NaMgCuF6 (P312), (11-20) surface, 7.7 Å film
functional: r2SCAN
remark: doubtful: the run may have ended in a false, metastable or unconverged electronic or spin state
surface energy: 0.83 J/m²

YSeF (11-20) surface (No. 194), t_film = 9.9 Å
functional: PBEsol
surface energy: 0.82 J/m²

Ni2Ir8V (100) surface (No. 12), t_film = 19.5 Å
functional: HSE06
remark: doubtful: it includes the strain energy of another functional's geometry
surface energy: 2.77 J/m²

CsNa2H3 (Immm), (100) surface, 8.2 Å film
functional: r2SCAN
surface energy: 0.29 J/m²

Sc5MgN6 (010) surface (No. 12), t_film = 4.7 Å
functional: r2SCAN+rVV10
surface energy: 3.47 J/m²

TaW3Si8 (C2/m), (001) surface, 4.0 Å film
functional: PBEsol
surface energy: 2.54 J/m²

Co4Pt (I4/m), (110) surface, 8.0 Å film
functional: r2SCAN
remark: doubtful: it includes the strain energy of another functional's geometry
surface energy: 2.47 J/m²

TlRbS (110) surface (No. 12), t_film = 16.8 Å
functional: LDA
remark: doubtful: it includes the strain energy of another functional's geometry
surface energy: 0.33 J/m²

RhMg2 (10-10) surface (No. 189), t_film = 12.9 Å
functional: r2SCAN
surface energy: 1.21 J/m²

Ni5ZrSc4 (110) surface (No. 123), t_film = 8.8 Å
functional: PBEsol
surface energy: 1.44 J/m²

Pd3Zn2Al2 (R-3m), (0001) surface, 13.6 Å film
functional: PBEsol
surface energy: 1.28 J/m²

Fe2RuZr3 (101) surface (No. 123), t_film = 12.0 Å
functional: HSE06
remark: doubtful: it includes the strain energy of another functional's geometry
surface energy: 2.35 J/m²